Computed values

| formula | space group | case | theory | shortest Sn–O bond length, q = 0 [angstrom] | Sn off-site displacement, q = 0 [angstrom] | shortest Sn–O bond length, q = -2 [angstrom] | Sn off-site displacement, q = -2 [angstrom] |
|---|---|---|---|---|---|---|---|
| HfO<sub>2</sub> | P4<sub>2</sub>/nmc, tetragonal | Sn<sub>Hf</sub> | HSE | 1.99 | 0.03 | 2.36 | 0.01 |